Calculated properties

| crystal | symmetry | case | theory | remark | result |
|---|---|---|---|---|---|
| La₂CuZn₄Ga₃ | C222 | - | r2SCAN+D3(BJ)-ATM | - | density of states within about 0.4 eV of the Fermi level 0.435 states/eV per atom |
| (110)-oriented MgSc₂Co surface | P4/mmm | d_slab = 6.6 Å | HISS | doubtful | work function 3.47 eV |
| (0001)-oriented MgGa₂ surface | P6₃/mmc | d_slab = 3.4 Å | r2SCAN+SOC | - | density of states within about 0.2 eV of the Fermi level 1.313 states/eV per atom |
| A15 Cr₃Ge | - | aluminum on the chromium site (Al_Cr), 1 in every 24 substituted | DFT-r2SCAN | - | density of states within about 0.4 eV of the Fermi level 0.713 states/eV per atom |
| K₂Na₂ZnCd₃Bi₂Sb₂ | Cm | - | DFT-r2SCAN | - | energy of mixing from KNaCd2BiSb and KNaZn2BiSb in the P3m1 structure 6.868 meV/atom |
| Cd5S2Te3 | Imm2 | (100) surface, 8.8 Å film | Stillinger-Weber (force field) | - | surface energy 0.66 J/m² |
| NiAl5 | P4/mmm | (110) surface, 9.9 Å film | DFT-PBEsol | - | surface energy 1.28 J/m² |
| (010)-oriented Ca₃YHf₂As₆ surface | C2/m | d_slab = 17.8 Å | DFT-HSE06 | - | density of states within about 0.2 eV of the Fermi level 0.268 states/eV per atom |